Computed values

ordered SrSe₀.₅Te₀.₅ (#129) by DFT-r2SCAN => cell volume per atom 39.8 A^3/atom
NbCu₂Ag (#123) by WC => average DOS within approximately ±0.2 eV of the Fermi level 0.611 states/eV per atom, average vF 4.656 10⁵ m/s
ordered Hg₀.₇₅Zn₀.₂₅Se₀.₅Te₀.₅ (#38) by DFT-PBEsol => Hill shear modulus 15.39 GPa, aggregate Young's modulus Y (VRH) 41.71 GPa, VRH Poisson's ratio 0.355, longitudinal sound velocity vl (polycrystalline) 3.020 km/s, transverse sound velocity vt of the polycrystalline aggregate 1.432 km/s, Debye temperature from elastic wave velocities 154.6 K
MgZr₂N (#160) by DFT-r2SCAN => bulk resistivity × MFP, basal plane 14.62 10⁻¹⁶ Ω m², ρ0 × λ (∥ c) 21.38 10⁻¹⁶ Ω m²
BaTiV₂O₈ (#164) by PET-OMat-S (machine-learned potential) => cell volume per atom 16.3 A^3/atom
Na₂In₃Br₂Cl₃ (#8) by mBEEF (remark: doubtful: it includes the strain energy of another functional's geometry) => heat of formation -1.28 eV/atom
ordered Zr₀.₅Ti₀.₅ZnSi₂ (#99) by DFT-PBEsol => K0 128 GPa
SrCa₃Cu (#221) by DFT (LDA) => heat of formation -0.01 eV/atom
Sc3In3GaN7 (R3m) by PET-OMAD-S (machine-learned potential) => heat of formation -0.82 eV/atom
AuGaTe₂ (#1), -0.5% isotropic strain within the (001) plane by r2SCAN+D3(BJ) => lattice parameter a 4.317 Å, unit-cell edge length b 7.461 Å, c 8.185 Å, density ρ 7.407 g cm⁻³, average nearest-neighbor distance 2.574 Å, shortest bond length from Au to its first coordination sphere 2.502 Å
RuPtAgAl₃ (#38) by DFT-HSE06 => cell volume per atom 14.8 A^3/atom
WGeSi (#12) by DFT-PBEsol => transverse sound velocity vt of the polycrystalline aggregate 3.960 km/s, Debye temperature from elastic wave velocities 537.1 K